First-principles data

crystal  functional  remark  mass density (ρ) [g cm⁻³]
a-Ga0.74Sn0.26O1.63  r2SCAN+rVV10  a learned potential made the glass  5.74